First-principles data

| Compound | Symmetry | Case | measured | Theory | Remark | E_f [eV/atom] |
|---|---|---|---|---|---|---|
| HfMoSi | Pnma | - | - | PET-OMAD-S (machine-learned potential) | - | -0.75 |
| orthorhombic HfNb2Zn6Zr3 | Cmm2 | - | - | GGA-PBE | - | -0.09 |
| HgZn3S2Te2 | Cm | - | - | WC | - | -0.38 |
| monoclinic AgNaO2 | C2/m | - | - | GGA-PBEsol | - | -0.75 |
| alpha-germanium selenide | Pnma | sheet, thickness 1 layer | - | PET-MAD-S 1.6 (machine-learned potential) | doubtful: it includes the strain energy of another functional's geometry | -0.12 |
| HfSn3O8 | Immm | - | - | RPBE | - | -1.83 |
| orthorhombic CaGe2MgSc | Cmmm | - | - | GGA-PBE | doubtful: it includes the strain energy of another functional's geometry | -0.57 |
| moganite (silica) | - | - | SiO2 (phase not stated): formation enthalpy -911 kJ/mol | TPSS | doubtful: it includes the strain energy of another functional's geometry | -2.87 |
| monoclinic SSb4Se3Te2 | Cm | - | - | r2SCAN+D4 | doubtful: it includes the strain energy of another functional's geometry | -0.20 |
| Ti3Ni3Cd2Si | Amm2 | - | - | LDA | doubtful: it includes the strain energy of another functional's geometry | -0.35 |
| Mg3Sn | P63/mmc | - | - | r2SCAN+SOC | doubtful: it includes the strain energy of another functional's geometry | -0.11 |
| trigonal Co2Rh | P3m1 | - | - | GGA-PBEsol | - | 0.07 |